Calculated properties

DFT (PBEsol) predicts that Ga4Al2SbAs5 (space group P3m1) has a lattice parameter along the a axis of 4.050 Å and a c of 20.04 Å. DFT (PBEsol) gives an In-for-Pb substitution (site 1 of 5) in rhombohedral Pb5S3SeTe (space group No. 160) (1 in 20) a lattice parameter along the a axis of 4.269 Å, a c of 52.05 Å, a doped-site bond distance d_avg, averaged over the 6 nearest neighbours of 2.745 Å and an atomic volume change ΔΩ/Ω0 of -0.904 %. DFT (PBEsol) gives Hg substituting for Au in AuCuSn2 (space group P-3m1) (25% Hg) a lattice parameter along the a axis of 4.271 Å, a c of 5.253 Å, a doped-site bond distance d_avg, averaged over the 8 nearest neighbours of 2.860 Å and an atomic volume change ΔΩ/Ω0 of 2.241 %. DFT (PBEsol) predicts that a (110) film of Ir-V compound IrV (about 8 Å thick) has a lattice parameter along the a axis of 3.639 Å, a b of 3.847 Å, an avg. NN distance rNN of 2.593 Å and a thickness between the outermost atoms of 5.643 Å.